Computed values

We ran HSE06+SOC on Ag3PO4 (space group C2/c) and found that its intrinsic Seebeck coefficient along the direction of highest electrical conductivity at 900 K is -584 uV/K, its Seebeck coefficient α without doping (second most conductive axis, T = 900 K) is -676 uV/K and its undoped Seebeck coefficient along the third-best conducting direction at 900 K is -594 uV/K.